DFT results

silicon (Si), defect pair of the silicon self-interstitial and a substitutional germanium dopant (Si_i–Ge_Si), charge -1, spin 1/2, about Cs symmetry, nucleus: Si with 4 Si at 2.34 to 2.36 Å, 5.05 Å from the atom with the most spin, mean of 2 alike
functional: DD-PBE0 on HSE06 geometries
remark: probably depends on the cell's size; sensitive to the k-mesh; the isotropic part lacks core polarization
isotropic hyperfine constant a(²⁹Si): -38.6 MHz
anisotropic part b of the silicon-29 hyperfine interaction (where A∥ = a + 2b): -0.37 MHz